{"compound": "Zn₂Ge₃O₈", "space_group": "C2/m", "system": "positive charge carriers (holes)", "method": "r²SCAN+SOC", "Seebeck coefficient at 300 K and a carrier concentration of 1e+18 cm⁻³ [μV/K]": 657, "Seebeck coefficient at 300 K and a carrier concentration of 1e+19 cm⁻³ [μV/K]": 459, "Seebeck coefficient at 300 K and a carrier concentration of 1e+20 cm⁻³ [μV/K]": 263, "Seebeck coefficient at 300 K and a carrier concentration of 1e+21 cm⁻³ [μV/K]": 87}
{"compound": "Sc3SnB", "space_group": "Pm-3m", "system": "holes", "method": "r²SCAN+SOC", "remark": "The undoped crystal's own electrons and holes change the coefficient by 10 μV/K or more up to 10²¹ per cm³ at 300 K, up to 10²¹ at 600 K and up to 10²¹ at 900 K, and the second set's often at heavier doping and lower temperature too. Those values hang on the overlap, and on giving electrons and holes the same relaxation time. r2SCAN can close a real gap. HSE06 gives these bands no gap", "Seebeck coefficient at 300 K and a carrier concentration of 1e+18 cm⁻³ [μV/K]": 36, "Seebeck coefficient at 300 K and a carrier concentration of 1e+19 cm⁻³ [μV/K]": 37, "Seebeck coefficient at 300 K and a carrier concentration of 1e+20 cm⁻³ [μV/K]": 37, "Seebeck coefficient at 300 K and a carrier concentration of 1e+21 cm⁻³ [μV/K]": 25}
{"compound": "Sr₂PtO₃", "space_group": "Immm", "system": "n-type conduction", "method": "r²SCAN+SOC", "remark": "The undoped crystal's own electrons and holes change the coefficient by 10 μV/K or more up to 10¹⁸ per cm³ at 600 K and up to 10¹⁹ at 900 K, and the second set's often at heavier doping and lower temperature too. Those values hang on the gap, and on giving electrons and holes the same relaxation time. r2SCAN usually makes a gap too narrow. HSE06 gives these bands a gap of 1.98 eV", "Seebeck coefficient at 300 K and a carrier concentration of 1e+18 cm⁻³ [μV/K]": -625, "Seebeck coefficient at 300 K and a carrier concentration of 1e+19 cm⁻³ [μV/K]": -426, "Seebeck coefficient at 300 K and a carrier concentration of 1e+20 cm⁻³ [μV/K]": -228, "Seebeck coefficient at 300 K and a carrier concentration of 1e+21 cm⁻³ [μV/K]": -50}
{"compound": "MoTe₄Br", "space_group": "P1̄", "system": "n-type conduction", "method": "HSE06+SOC", "Seebeck coefficient at 300 K and a carrier concentration of 1e+18 cm⁻³ [μV/K]": -527, "Seebeck coefficient at 300 K and a carrier concentration of 1e+19 cm⁻³ [μV/K]": -332, "Seebeck coefficient at 300 K and a carrier concentration of 1e+20 cm⁻³ [μV/K]": -160, "Seebeck coefficient at 300 K and a carrier concentration of 1e+21 cm⁻³ [μV/K]": -48}